Computed values

## protactinium tetrachloride in No. 141
r2SCAN+rVV10 results
B_0: 41 GPa

## Zn2Mn3O8 in No. 12
DFT (PBE) results
magnetic moment: 0.00 μB per atom

## NiCoF5 in No. 5
a study of an altermagnet's splitting in HSE06 (with r2SCAN+U's k-mesh correction) results
mean altermagnetic spin-splitting energy calculated with the HSE06 hybrid functional: 0.027 eV

## Na2Li2Si3O8 in No. 82
DFT (r2SCAN) results
magnetic moment: 0.00 μB per atom

## Y6FeSb2 in No. 189
DFT (PBE) results
magnetic moment: 0.06 μB per atom

## Fe3Zn in Pm-3n
DFT (PBE) results
maximum on-site magnetic moment: 2.36 Bohr magnetons
J_s: 1.64 T
abs((N_↑ − N_↓)/(N_↑ + N_↓)) at E_F: 46 %
energy change from FM to the most stable non-FM ordering: 108 meV per magnetic atom

## Sr2MnTiO6 in Fm-3m
DFT (r2SCAN) results
J_s: 0.00 T

## Ti3Zn2B5 in No. 166
DFT (PBE) results
atomic volume: 10.6 Å^3/atom

## Cd3GaSb3 in No. 14
r2SCAN+rVV10 results
formation energy: -0.05 eV per atom

## RbKHgS2 in No. 129
DFT (r2SCAN) results
density: 3.58 g/cm^3
energy relative to competing phases: 5 meV/atom
crystal binding energy relative to isolated atoms: 2.60 eV per atom

## Cs2PtI2Cl4 in I4/mmm
DFT (PBE) results
atomic volume: 36.9 Å^3/atom

## HgMnSnSe4 in No. 16
DFT (r2SCAN) results
maximum on-site magnetic moment: 4.28 Bohr magnetons
J_s: 0.00 T
energy change from FM to the most stable non-FM ordering: -17 meV per magnetic atom

## Ti3HgN in No. 221
DFT (PBE) results
maximum on-site magnetic moment: 0.18 Bohr magnetons
J_s: 0.13 T
abs((N_↑ − N_↓)/(N_↑ + N_↓)) at E_F: 3 %
energy change from FM to the most stable non-FM ordering: 0.0 meV per magnetic atom

## SrB2O3F2 in No. 150
hybrid DFT (HSE06) results
calculated band gap: 9.04 eV

## ThTiO4 in I41/amd, temperature: 1200
PET-MAD corrected by r2SCAN results
thermal expansion anisotropy (α_max − α_min along the cell axes) from 300 K to 1200 K in MD with a DFT-corrected potential: 5.3 ppm/°C
magnitude of the average coefficient of linear thermal expansion between 300 and 1200 K: 4.3 ppm/°C

## CsAg3O2 in No. 164
hybrid DFT (HSE06) results
calculated min. direct gap: 2.82 eV